crystal  space group  case  method  remark  result
interstitial In atom in the vicinity of the a-Al2O3/a-InGa3Zn2O8 interface  -  2.8 Å into the amorphous InGa3Zn2O8 from interface 1, bonded to 6 O at charge +3, bonded to 1 Ga + 3 O at charge +1  TASK  one site in one model; the glass itself may hold the carrier; includes a wider rearrangement of the stack; not converged with the cell's size; the same calculation in HSE06 missed its lab check  trap energy ET − EV for the +3/+1 transition, with respect to the a-InGa3Zn2O8 valence band 2.00 eV
gaseous Ge(SH)2  -  name: bis(sulfanyl)germanium  binary-encounter-Bethe (BEB) theory on G0W0 levels//ωB97X-D3(BJ)  not checked against measurements  electron collisional ionisation rate coefficient in a Maxwellian plasma with kT_e = 2 eV 6.1e-16 m³/s; electron collisional ionisation rate coefficient in a Maxwellian plasma with kT_e = 3 eV 4.4e-15 m³/s; electron collisional ionisation rate coefficient in a Maxwellian plasma with kT_e = 5 eV 2.5e-14 m³/s; electron collisional ionisation rate coefficient in a Maxwellian plasma with kT_e = 10 eV 1.1e-13 m³/s
uncovered (10-10) face of ZnO in the wurtzite structure  -  reaction ZnEt* → Zn* + Et* (further dissociation; following ZnEt2 → ZnEt* + Et*; the grafted Zn is bonded to one O of the surface), 1.34 nm² slab cell  rev-vdW-DF2//r²SCAN+rVV10  not checked against measurements  net energy change on reaction, ΔE 1.98 eV; reaction energy for forming the product at the most favourable site found 1.35 eV
protonolysis reaction GeCl4(g) + HBr(g) → GeBrCl3(g) + HCl(g)  -  -  transition-state theory with Eckart tunneling on ωB97M-V//ωB97X-D3(BJ)  this method missed its lab check on rates  base-10 logarithm of the high-pressure-limit probability of reaction per collision at 100 °C -22.9; base-10 logarithm of the high-pressure-limit probability of reaction per collision at 200 °C -18.8; base-10 logarithm of the high-pressure-limit probability of reaction per collision at 300 °C -16.1; base-10 logarithm of the high-pressure-limit probability of reaction per collision at 400 °C -14.1
free-standing 1T-PtSe2 ML with NO in place of one Se atom  -  -  HSE  depends on the cell's size; such values missed their lab check  (0/-) thermodynamic transition level above the valence band edge 1.67 eV; (0/-) thermodynamic transition level below the conduction band edge 0.31 eV; CTL (0/-1) w.r.t. vacuum -4.46 eV
pseudomorphic Si0.5Ge0.5 on Si(001)  -  Si atom (bonded to 2 Si at 2.36 to 2.48 Å and 1 Ge at 2.39 Å; 2.1 Å from the defect's centre; 6.3 Å into the Si0.5Ge0.5 from the interface) at a Si vacancy (charge 0; 7.7 Å into the Si0.5Ge0.5 from the interface) in a stack  PBEsol ΔSCF on HSE06 geometries  atoms' shifts narrowly missed their lab check; one small model of the interface; the frozen core made Si's shifts 12% too large in test molecules  Si 2p core-level shift relative to the mean binding energy inside defect-free Si0.5Ge0.5 -0.02 eV; initial-state term of the Si 2p XPS chemical shift, measured from the mean peak position within the Si0.5Ge0.5 layer of the defect-free model 0.37 eV; final-state contribution to the Si 2p binding-energy shift relative to the mean line inside defect-free Si0.5Ge0.5 -0.39 eV
BN  F-43m  S on N's site next to Si on B's site, charge 0, Cs symmetry, atom: the defect's Si, with 3 N, 1 B and 1 S as neighbours  RPBE at r²SCAN's lattice  may depend on the cell's size and k-points  Einstein wavenumber ν̃_E in the stiffest direction with the remaining atoms held fixed 692 1/cm
bixbyite In2O3  Ia-3  F dopant on an O site next to the In vacancy, on In bonded to 6 O at 2.19 Å on average, magnetization 2 μB per cell at charge +2 and 1 μB per cell at charge +1  HSE  the same atoms are lower as another defect; the host also self-traps holes; such energies were too low in their lab check  E_opt (vertical), hole photoionization to the valence band from charge +2 1.69 eV
amorphous indium gallium zinc oxide with an atomic ratio of In:Ga:Zn = 4:1:1  -  O atom (neighbours Ga at 1.85 Å (which has 5 O), In at 2.17 Å (6 O), In at 2.23 Å (7 O), Zn at 2.46 Å (5 O); 2.44 Å from the defect) at interstitial H (charge -1; as H on metal; nearest metals Zn at 1.6 Å, In at 1.9 Å, Ga at 2.8 Å, In at 2.9 Å and Ga at 3.0 Å)  LAK on r²SCAN geometries  such values missed their lab check; a learned potential made the glass; usually not the lowest form at this charge; includes a lasting rearrangement of the glass  ¹⁷O NMR quadrupolar coupling parameter C_Q 3.40 MHz; asymmetry parameter of the nuclear quadrupole interaction 0.16
gas-phase oxidative addition NbHCp2 + Si2H6 → NbH(SiH3)2Cp2  -  -  PW6B95-D3(BJ)//ωB97X-D3(BJ)  the same calculation in ωB97M-V missed its lab check on transition metals' reaction enthalpies  enthalpy of reaction at 298 K -175.7 kJ mol⁻¹
amorphous SiO2 with 4.1 OH/nm²  -  band of the bend of OH bonded to Si (mixed with the Si-O stretch of OH bonded to Si; the 3rd highest in wavenumber of 3 such; one mode per cell) at the reacting site after the step O-H* + SiMe3(NC4H8) → O-SiMe2(NC4H8)* + CH4, lateral cell size 1.5 nm²  rev-vdW-DF2  not checked against measurements; one small patch, and a learned potential made the glass; the product may have lower forms  integrated IR absorption intensity per cell, polarised along the surface normal 8.3 km/mol
Sb_1 on Mg(0001)  -  -  transition-state theory on RPBE with r²SCAN+rVV10's prefactor  the same calculation in r2SCAN+rVV10 missed its lab check on barriers  hop frequency per pathway in the easiest direction at 25 °C 4e+10 s⁻¹; hop frequency per pathway in the easiest direction at 100 °C 8.8e+10 s⁻¹
amorphous indium gallium zinc oxide with an atomic ratio of In:Ga:Zn = 2:1:2  -  Zn atom (bonded to 4 O; 2.36 Å from the defect) at interstitial H (charge -1; as a hydroxyl; nearest metals Zn at 2.4 Å, In at 2.5 Å, Zn at 2.6 Å, Zn at 3.0 Å and In at 3.0 Å)  r²SCAN  such values missed their lab check; a learned potential made the glass; it may ionize in a larger cell; metals trap two of the electrons, and in HSE06 such forms are almost never as stable as charge +1; includes a lasting rearrangement of the glass; the sign means little, as η is near 1  ⁶⁷Zn quadrupole coupling constant (C_Q) -11.5 MHz; asymmetry parameter of the nuclear quadrupole interaction 0.91
m-HfO2  -  Nb dopant on a Hf site next to a Sc dopant on a Hf site, charge +1, spin 1/2, about C1 symmetry, nucleus: Nb with 7 O at 1.88 to 2.28 Å, part of the defect, 4.27 Å from the atom with the most spin  DD-PBE0 on HSE06 geometries  -  atomic spin population (Voronoi partitioning) -0.001 electrons
zinc blende SiGe  -  Fe dopant on a Si site, an ordered alloy, charge -1, spin 5/2, about Td symmetry, nucleus: Si with 4 Ge at 2.39 to 2.40 Å, 3.93 Å from the atom with the most spin, mean of 12 alike  PBEsol on HSE06 geometries  the ground state is unsure; the isotropic part lacks core polarization  A_iso(²⁹Si) -5.27 MHz; ²⁹Si anisotropic hyperfine parameter b (with A∥ = a + 2b) -0.85 MHz
inward diffusion of Si at the Al-terminated γ-TiAl(110) surface  -  indices of the four-atom cell, 1.5 Si atoms/nm², from its most stable site on the surface to that up to 2.15 Å deep  BEEF-vdW on rescaled rev-vdW-DF2 geometries  not checked against measurements; metastable, as a structure with a displaced host atom lies lower; a whole plane shifted sideways, so it may depend on the slab's size; a lower route may have been missed; the saddle leads to a state with a displaced host atom  zero-point-exclusive overall barrier height 1.95 eV
amorphous Ga-Zn oxide (Ga:Zn = 1:2)  -  O atom (bonded to 4 Zn; 3.87 Å from the defect) at an O vacancy (charge 0; the missing O was bonded to 1 Ga and 3 Zn; nearest metals Zn at 1.5 Å, Ga at 1.7 Å, Zn at 2.2 Å, Zn at 2.2 Å and Zn at 3.3 Å)  r²SCAN  not checked against measurements; a learned potential made the glass; with the core hole its sign may differ  ΔEB(O 1s, initial state) with respect to the pristine-film O average -0.50 eV; initial-state O 1s core-level binding energy shift relative to the same atom in the defect-free structure -0.03 eV
sinoite (Si2N2O)  -  Cr dopant on a Si site, charge +1, spin 1/2, about C1 symmetry, nucleus: Si with 1 O at 1.61 Å and 3 N at 1.71 to 1.77 Å, 3.02 Å from the atom with the most spin  r²SCAN on HSE06 geometries  -  atomic spin population (Voronoi partitioning) 0.010 electrons
isolated Pb atom on unsupported graphene with a divacancy whose rim has 4 C sites occupied by O  -  -  RPBE on r²SCAN+rVV10 geometries  not checked against measurements; the highest hop lies on one face, not in the crossing  activation energy for penetration of the sheet from the site where it lands 1.84 eV
gaseous TeCl(NEt2)  -  name: chloro(diethylamido)tellurium  r²SCAN-D4//ωB97X-D3(BJ)  not checked against measurements; the ion is at best metastable  adiabatic ionization energy 7.41 eV
clean monoclinic WO3(001) surface  -  etch step SF6(g) → F (on 1 W) + SF5 (on 1 O) (SF6 breaking its S-F bond), lateral cell area of 1.08 nm²  HSE06-D3(BJ)//r²SCAN+rVV10  not checked against measurements  ΔE_ads before reaction (negative if bound) -0.40 eV; energy of reaction, separated reactants to product 0.04 eV; overall reaction energy of the same dissociative step from non-interacting reactants to the most stable final state found (which may not be bonded as written) -0.04 eV
Ru2Al3  I4/mmm  Os2Al3-type structure, in shear on (110) along [1-10], other stresses relaxed  r²SCAN  -  Cauchy shear stress at 1.4% shear strain 1.54 GPa; Cauchy shear stress at 3.5% shear strain 3.86 GPa; Cauchy shear stress at 7% shear strain 7.72 GPa; Cauchy shear stress at 10.5% shear strain 11.4 GPa; Cauchy shear stress at 14% shear strain 14.5 GPa; Cauchy shear stress at 17.5% shear strain 16.8 GPa
chlorine substituting for oxygen in amorphous indium gallium zinc oxide (In:Ga:Zn = 1:3:2)  -  site average  DD-PBE0 + transition-state theory with r²SCAN prefactors  a learned potential made the glass; not checked against measurements; a lower hop is often missed; one hop doesn't show how mobile it is  log10 of the lowest-barrier hop rate per second, charge +1, Cl moving to another site, at 100 °C -6.2; log10 of the lowest-barrier hop rate per second, charge +1, Cl moving to another site, at 250 °C -0.7; log10 of the lowest-barrier hop rate per second, charge +1, Cl moving to another site, at 400 °C 2.4
amorphous indium zinc oxide with an atomic In:Zn ratio of 1:3  -  Zn atom (bonded to 3 O; to 4 O without the defect; 2.96 Å from the defect) at interstitial H (charge -1; as H on metal; nearest metals Zn at 1.6 Å, Zn at 1.9 Å, In at 2.2 Å, Zn at 3.0 Å and Zn at 3.1 Å)  r²SCAN  such values missed their lab check; a learned potential made the glass; usually not the lowest form at this charge  ⁶⁷Zn quadrupole coupling constant (C_Q) 50.8 MHz; asymmetry parameter of the nuclear quadrupole interaction 0.65